First-principles data

MgPtO3 in R3c, #161, copper atom occupying a magnesium lattice site, 1 of 8 replaced; PBEsol; total magnetization of the cell 1.002 μ_B; maximum local spin moment 0.580 μ_B
LiCa2AgCl6 in R3, #146, neutral calcium vacancy (site 2 of 2), periodic cell with 30 atoms; PBEsol (remark: doubtful); total magnetization of the cell 1.912 μ_B